Computed values

formula; symmetry; system; functional; remark; E_f [eV]
WMoSSe3; P3m1, No. 156; neutral V_{Se} defect (site 1 of 3), 24-atom host supercell, chemical potentials taken from the elemental phases; LDA; doubtful: it includes the strain energy of another functional's geometry; 3.1